transition-state theory on r²SCAN+rVV10 run on amorphous SiO2 with 4.1 OH per nm², carrying the product of O-H* + Mo(cht)(CO)3 → O-Mo(CO)3(cht·H)*, reaction Mo(CO)3(cht·H)* + H2 → MoH(CO)3* + cht·H2, A = 1.45 nm², P = 10 Pa (remark: not checked against measurements; one patch of a glass that a learned potential made; the slab has a lower form) finished: Arrhenius activation energy referenced to the adsorbed state at 250 °C = 1.13 eV, log10 of the pre-exponential factor for the reaction from the adsorbed state in s⁻¹ at 250 °C = 10.5, log10 of the rate constant from the adsorbed state in s⁻¹ at 250 °C = -0.4, log10 k_r (reverse reaction, k_r in s⁻¹) at 250 °C = 4.9, activation energy from the local Arrhenius slope for gaseous product desorption at 250 °C = 1.04 eV, log10 of the prefactor of desorption of the gaseous product in s⁻¹ at 250 °C = 18.6